Calculated properties

C in Si(001) under Bi at Δμ = −0.2 eV
functional: r2SCAN meta-GGA
surface energy: 0.704 J/m²
clearing potential: -0.985 eV
distance to a phase boundary: 0.59 eV
segregation energy: 0.0123 eV